First-principles data

We ran PBEsol+DMFT on a (100) film of CaCo2P2 (about 8 Å thick (on the ordered crystal's own axes), with Mg for the outermost Ca) and found that its maximum long-time d-shell magnetic moment in the paramagnetic phase is 0.356 Bohr magnetons, its highest instantaneous on-site magnetic moment of the d electrons is 1.423 Bohr magnetons and its quasiparticle mass enhancement is 1.442.
We ran PBEsol+DMFT on the (100) face of Ba1 Ni2 Si1 (space group Pmmn) (4.0 Å thick film) and found that its maximum long-time d-shell magnetic moment in the paramagnetic phase is 0.028 Bohr magnetons, its highest instantaneous on-site magnetic moment of the d electrons is 0.916 Bohr magnetons and its quasiparticle mass enhancement is 1.150.
We ran PBEsol+DMFT on the (110) face of Co2 Fe1 (space group C2/m) (6.8 Å thick film) and found that its maximum long-time d-shell magnetic moment in the paramagnetic phase is 2.527 Bohr magnetons and its highest instantaneous on-site magnetic moment of the d electrons is 2.757 Bohr magnetons.
When a 2D sheet of Cu2 S5 Sb2 (space group C2/m) (1L nanosheet) is calculated with PBEsol+DMFT, the maximum long-time d-shell magnetic moment in the paramagnetic phase is 0.030 Bohr magnetons, the highest instantaneous on-site magnetic moment of the d electrons is 0.457 Bohr magnetons and the quasiparticle mass enhancement is 1.014.
When In4 Mn1 Rh5 (space group P4/mmm) is calculated with PBEsol+DMFT, the maximum long-time d-shell magnetic moment in the paramagnetic phase is 3.969 Bohr magnetons and the highest instantaneous on-site magnetic moment of the d electrons is 4.072 Bohr magnetons.
When Ta substituting for Sc in ScTiMn4 (space group F-43m) (1 in 4) is calculated with PBEsol+DMFT, the maximum long-time d-shell magnetic moment in the paramagnetic phase is 0.804 Bohr magnetons and the highest instantaneous on-site magnetic moment of the d electrons is 2.201 Bohr magnetons.
We ran PBEsol+DMFT on neutral Te on the Co site (Te_Co) in Br1 Co1 Te1 (space group Pmmn) (calculated in a cell of 24 atoms) and found that its maximum long-time d-shell magnetic moment in the paramagnetic phase is 0.273 Bohr magnetons and its highest instantaneous on-site magnetic moment of the d electrons is 1.393 Bohr magnetons.
We ran PBEsol+DMFT on a (0001)-oriented slab of Co3 Cr1 (roughly 8 angstroms thick) and found that its maximum long-time d-shell magnetic moment in the paramagnetic phase is 1.301 Bohr magnetons, its highest instantaneous on-site magnetic moment of the d electrons is 2.573 Bohr magnetons and its quasiparticle mass enhancement is 1.887.
When a Ge-on-Ga substitution (Ge_Ga) in Co7 Ga1 (space group Fm-3m) (1-in-4 replacement) is calculated with PBEsol+DMFT, the maximum long-time d-shell magnetic moment in the paramagnetic phase is 0.774 Bohr magnetons and the highest instantaneous on-site magnetic moment of the d electrons is 1.632 Bohr magnetons.
We ran PBEsol+DMFT on a W-on-Nb substitution (W_Nb) in Hf1 Mn2 Nb1 (space group P4/mmm) (1-in-8 replacement) and found that its maximum long-time d-shell magnetic moment in the paramagnetic phase is 0.301 Bohr magnetons and its highest instantaneous on-site magnetic moment of the d electrons is 1.882 Bohr magnetons.
When the (11-20) face of Cr2 Mo1 N4 W1 (space group P-6m2) (4.2 Å thick film) is calculated with PBEsol+DMFT, the maximum long-time d-shell magnetic moment in the paramagnetic phase is 0.806 Bohr magnetons, the highest instantaneous on-site magnetic moment of the d electrons is 2.126 Bohr magnetons and the quasiparticle mass enhancement is 1.609.
When Ba1 Co1 Ge2 Rh1 (space group I-4m2) is calculated with PBEsol+DMFT, the maximum long-time d-shell magnetic moment in the paramagnetic phase is 0.117 Bohr magnetons, the highest instantaneous on-site magnetic moment of the d electrons is 1.422 Bohr magnetons and the quasiparticle mass enhancement is 1.194.
When the (110) face of Si6 V1 W2 (space group I4/mmm) (6.7 Å thick film) is calculated with PBEsol+DMFT, the maximum long-time d-shell magnetic moment in the paramagnetic phase is 0.954 Bohr magnetons, the highest instantaneous on-site magnetic moment of the d electrons is 2.097 Bohr magnetons and the quasiparticle mass enhancement is 1.256.
We ran PBEsol+DMFT on the (100) face of Co1 Mn1 S3 (space group P21/m) (11.3 Å thick film) and found that its maximum long-time d-shell magnetic moment in the paramagnetic phase is 3.009 Bohr magnetons and its highest instantaneous on-site magnetic moment of the d electrons is 3.291 Bohr magnetons.
We ran PBEsol+DMFT on a Fe-on-Zn substitution (Fe_Zn) in cubic zinc peroxide (25% Fe substitution) and found that its maximum long-time d-shell magnetic moment in the paramagnetic phase is 0.945 Bohr magnetons and its highest instantaneous on-site magnetic moment of the d electrons is 1.936 Bohr magnetons.
When Al1 Ca1 Ir2 Nb1 (space group F222) is calculated with PBEsol+DMFT, the maximum long-time d-shell magnetic moment in the paramagnetic phase is 0.139 Bohr magnetons, the highest instantaneous on-site magnetic moment of the d electrons is 1.723 Bohr magnetons and the quasiparticle mass enhancement is 1.046.
When a N-on-O substitution (N_O) (site 1 of 3) in F1 Fe1 O3 Se1 (space group P21/c) (1-in-24 replacement) is calculated with PBEsol+DMFT (remark: not the ground state), the maximum long-time d-shell magnetic moment in the paramagnetic phase is 4.744 Bohr magnetons and the highest instantaneous on-site magnetic moment of the d electrons is 4.768 Bohr magnetons.
We ran PBEsol+DMFT on Li4 Os4 Pb3 Sn1 V4 (space group P-43m) and found that its maximum long-time d-shell magnetic moment in the paramagnetic phase is 0.130 Bohr magnetons and its highest instantaneous on-site magnetic moment of the d electrons is 1.907 Bohr magnetons.
We ran PBEsol+DMFT on In5 Ru1 Y1 (space group P4/mmm) and found that its maximum long-time d-shell magnetic moment in the paramagnetic phase is 0.090 Bohr magnetons and its highest instantaneous on-site magnetic moment of the d electrons is 1.446 Bohr magnetons.
When the (100) face of Ge1 Mn2 Si1 Y1 (space group I4mm) (3.9 Å thick film) is calculated with PBEsol+DMFT, the maximum long-time d-shell magnetic moment in the paramagnetic phase is 3.060 Bohr magnetons and the highest instantaneous on-site magnetic moment of the d electrons is 3.317 Bohr magnetons.
We ran PBEsol+DMFT on a neutral Mn vacancy (V_Mn) in manganese tetrachloride (space group C2/c) (calculated in a cell of 30 atoms) and found that its maximum long-time d-shell magnetic moment in the paramagnetic phase is 3.143 Bohr magnetons and its highest instantaneous on-site magnetic moment of the d electrons is 3.365 Bohr magnetons.
We ran PBEsol+DMFT on a neutral W vacancy (V_W) (3-fold site) in C3 Nb1 Ta1 W2 (space group R3m) (calculated in a cell of 28 atoms) and found that its maximum long-time d-shell magnetic moment in the paramagnetic phase is 0.042 Bohr magnetons and its highest instantaneous on-site magnetic moment of the d electrons is 1.694 Bohr magnetons.
We ran PBEsol+DMFT on B2 Co2 Tb1 (space group I4/mmm) (remark: not the ground state) and found that its maximum long-time d-shell magnetic moment in the paramagnetic phase is 0.041 Bohr magnetons, its highest instantaneous on-site magnetic moment of the d electrons is 1.413 Bohr magnetons and its quasiparticle mass enhancement is 1.145.
When the (11-20) surface of Ni2AuInSb (space group P3m1) (8.5 Å film) is calculated with PBEsol+DMFT, the maximum long-time d-shell magnetic moment in the paramagnetic phase is 0.099 Bohr magnetons, the highest instantaneous on-site magnetic moment of the d electrons is 0.975 Bohr magnetons and the quasiparticle mass enhancement is 1.314.